First-principles data

## Ru(0001) (clean surface), reaction Ru(dmbd)(CO)3 → C9H9O3Ru* + H* (by C-H scission; Ru(dmbd)(CO)3 = tricarbonyl(2,3-dimethylbutadiene)ruthenium) at a full inhibitor layer of butylphosphonic acid (bound by BuPO3H2 → PC4H10O3* + ½ H2; 5.7 per nm²), less one molecule per cell,, surface cell area 1.57 nm²
rev-vdW-DF2//r2SCAN+rVV10 results
remark: not checked against measurements; from a constrained structure, not a true saddle; the reference layer relaxed to a lower form
transition-state energy (relative to the separated reactants): 3.68 eV
activation barrier (from the adsorbed state): 4.03 eV
shift of the transition-state energy by the inhibitor (inhibited less uninhibited surface, each at its best site): 6.86 eV

## hydrogenated amorphous silicon carbonitride (SiCN:H) with 21% H (modelled as Si46N32C26H28), reaction Si-C + H2O → Si-OH + H-C of one molecule with one Si-C bond, at one 2.08 Å bond picked as typical, with the attacked Si bonded to 1 H, 1 N and 2 C, and the leaving C to 1 H and 3 Si at angles of 93°, 120° and 138° to the bond
PBE0-D3(BJ) on r2SCAN+rVV10 geometries results
remark: barely checked against measurements; the glass is a bond-switching model; this glass's gap and easiest reactions may be those of defects; probably about 0.2 eV too low, to judge by coupled cluster on molecules
transition-state energy (relative to the free gas and the empty glass): 1.28 eV
activation barrier (from the molecule's lowest state beside the bond): 1.13 eV

## Cu(111) (clean surface), reaction [C6H4N3]* + Ru(EtCp)2 → EtCp* + [C6H4N3]Ru(EtCp)* (Ru(EtCp)2 = bis(ethylcyclopentadienyl)ruthenium) at a full inhibitor layer of benzotriazole (bound by benzotriazole → C6H4N3* + ½ H2; 4.7 per nm²), surface cell area 1.48 nm²
optB88-vdW//r2SCAN+rVV10 results
remark: not checked against measurements; a surface atom is drawn up, over an unknown barrier; from a constrained structure, not a true saddle
transition-state energy (relative to the separated reactants): 5.41 eV
activation barrier (from the adsorbed state): 6.17 eV

## hydroxylated monoclinic ZrO2(-111), with 4.5 bridging OH per nm², reaction [C4H11O3P]* + Ru(tmm)(CO)3 → [C4H11O3P]Ru(tmm)(CO)2* + CO (Ru(tmm)(CO)3 = tricarbonyl(trimethylenemethane)ruthenium) at a full inhibitor layer of butylphosphonic acid (bound by BuPO3H2 + OH* → PC4H10O3* + H2O; 4.5 per nm²), less one molecule per cell,, 1.33 nm² cell
ωB97M-V//r2SCAN+rVV10 results
remark: not checked against measurements; from a constrained structure, not a true saddle; the reference layer relaxed to a lower form
transition-state energy (relative to the separated reactants): 1.72 eV
activation barrier (from the adsorbed state): 2.38 eV

## OH-terminated amorphous HfO2 (6.7 OH nm⁻²), reaction [C6H13S]* + Hf(NMe2)4 → NMe2* + [C6H13S]Hf(NMe2)3 (Hf(NMe2)4 = tetrakis(dimethylamido)hafnium) at a full inhibitor layer of hexanethiol (bound by HexSH + OH* → C6H13S* + H2O; 4.2 per nm²), surface cell area 1.19 nm²
optB88-vdW//r2SCAN+rVV10 results
remark: not checked against measurements; from a constrained structure, not a true saddle; one patch of a glass that a learned potential made; the constraint may raise the top; the products lie above the transition state
transition-state energy (relative to the separated reactants): 1.04 eV

## a-Si2N2O (NH2: 1.7 nm⁻², OH: 3.4 nm⁻², NH: 3.4 nm⁻²), reaction O-[C3H9Si]* + MoO2Cl2 → O-MoOCl2(O[C3H9Si])* at a full inhibitor layer of (dimethylamino)trimethylsilane (bound by SiMe3(NMe2) + H* → SiC3H9* + C2H7N; 2.5 per nm²), less one molecule per cell,, surface cell area 1.18 nm²
rev-vdW-DF2//r2SCAN+rVV10 results
remark: not checked against measurements; an unconfirmed saddle; its edge-sharing tetrahedra may be unusually reactive; one patch of a glass that a learned potential made; the slab has a lower form
transition-state energy (relative to the separated reactants): 1.24 eV
activation barrier (from the adsorbed state): 2.13 eV

## Mo(110) (clean surface), reaction Ru(EtCp)2 → Ru(EtCp)* + EtCp* (Ru(EtCp)2 = bis(ethylcyclopentadienyl)ruthenium) at a full inhibitor layer of butylphosphonic acid (bound by BuPO3H2 → PC4H10O3* + ½ H2; 5.9 per nm²), surface cell area 1.54 nm²
optB88-vdW//r2SCAN+rVV10 results
remark: not checked against measurements; a structure isn't fully relaxed; a surface atom is drawn up, over an unknown barrier; from a constrained structure, not a true saddle; its electronic state is in doubt
transition-state energy (relative to the separated reactants): 8.58 eV
activation barrier (from the adsorbed state): 9.27 eV
shift of the transition-state energy by the inhibitor (inhibited less uninhibited surface, each at its best site): 10.76 eV

## bare W(110), reaction MoCp2H2 → MoH(C5H5)2* + H* (MoCp2H2 = bis(cyclopentadienyl)dihydridomolybdenum) at a full inhibitor layer of butanethiol (bound by BuSH → C4H9* + S* + ½ H2; 2.7 per nm²), 1.48 nm² cell
optB88-vdW//r2SCAN+rVV10 results
remark: not checked against measurements; a spectator ligand has slipped on or left its metal; an unconfirmed saddle; the inhibitors move aside, over an unknown barrier; the top may be a constrained point on the way into the layer
transition-state energy (relative to the separated reactants): -0.20 eV
activation barrier (from the adsorbed state): 0.67 eV
shift of the transition-state energy by the inhibitor (inhibited less uninhibited surface, each at its best site): 4.06 eV